Sn3GeS2Se6 (P3m1, no. 156), biaxially strained by -1.6% in the (0001) plane
functional: r2SCANh
calculated Eg: 0.59 eV

BaCa2S3 (Immm, no. 71)
functional: DFT (LDA)
calculated Eg: 1.79 eV

CoNi3Ag2 (P2/m, no. 10), fixed CoNi3Cu2 cell
functional: hybrid DFT (HSE06)
calculated Eg: 0.00 eV

ZnN2F2 (C2/m, no. 12)
functional: r2SCANh
calculated Eg: 6.62 eV